r2SCAN+rVV10 gives 2H-NbSe$_2$ a density of 6.22 g/cm³, a cohesive energy of 5.07 eV/atom and a states at Fermi level of 0.335 per eV per atom. As measured, NbSe2 (P63/mmc) has a density of 6.3 g/cm³.